Ca3In4Mg4 (space group Immm) | DFT-r2SCAN | abs. cross section per particle volume (small sphere in water, 400–700 nm): 16 μm²/μm³ | abs. cross section per particle volume (small sphere in water, 700–1350 nm): 6.1 μm²/μm³
LiMgSbO4 (space group Imma) | DFT-r2SCAN | effective mass of electrons: 0.42 m_e